Calculated properties

According to r²SCAN+rVV10//rev-vdW-DF2, the reaction AlH3F* + RuF4* → RuHF4* + AlH2F* on Ru(0001) (remark: the same calculation in rev-vdW-DF2 missed its lab check; only an estimate, as no saddle converged) has an activation barrier with respect to the separately adsorbed reactants of 1.81 eV. According to optB88-vdW//rev-vdW-DF2, the reaction MoCp(CO)2(NO)* + O* → Mo(CO)2(NO)* + cyclo[CH(O)CHCHCHCH]* on Mo(321) (remark: the same calculation in rev-vdW-DF2 missed its lab check; only an estimate, as no saddle converged) has an activation barrier with respect to the separately adsorbed reactants of 6.18 eV.